DFT results

Q: What does PBEsol on HSE06 geometries give for Pd(Zr) in m-ZrO2 (q = +1, S = 1/2, approximately C1 symmetry) (remark: a lower, rearranged state exists)?
A: The total spin population on the O atoms is 0.86 electrons, the total spin population on the Pd atoms is 0.16 electrons and the total spin population on the Zr atoms is -0.02 electrons.